DFT results

r2SCAN meta-GGA gives YZn11 [I41/amd] a net magnetic moment of 0.00 μB/atom.

r2SCAN meta-GGA predicts that rhombohedral LaAlO3 [R-3c] has a net magnetic moment of 0.00 μB/atom.

r2SCAN meta-GGA gives InCd2CuS4 [I-4] a shear modulus of 21 GPa and a Young's modulus of 58 GPa.

r²SCAN+rVV10 predicts that CaLa2Te3 [P-3m1] has a density of 5.85 g/cm³, an energy above competing phases of 16 meV/atom, a cohesive energy of 4.89 eV/atom and a states at Fermi level of 0.47 per eV per atom.